* α-GaN, Be_Ga-Fe_Ga associate, charge -1, spin 5/2, about C1 symmetry, nucleus: Ga with 4 N at 1.94 to 1.96 Å, 3.24 Å from the atom with the most spin: HSE06 (remark: the isotropic part lacks core polarization) ⁶⁹Ga principal hyperfine coupling constant (smallest in magnitude) 5.34 MHz, intermediate-magnitude principal value of the ⁶⁹Ga hyperfine tensor 6.12 MHz, largest-magnitude principal value of the ⁶⁹Ga hyperfine tensor 8.32 MHz